First-principles data

LaMgReO6 (P312, No. 149) by r2SCAN meta-GGA => O 2p PDOS per atom integrated over occupied states 4.9, O 2p-band center vs. VBM (occupied states) -1.93 eV
La5BiTe4 (I4/mmm, No. 139) by r²SCAN+rVV10 => shear modulus of elasticity 27.1 GPa, elastic modulus (E) 70.6 GPa, Poisson's ratio σ 0.30, density ρ 6.86 g/cc, bulk modulus B 59.2 GPa, universal elastic anisotropy index 4.3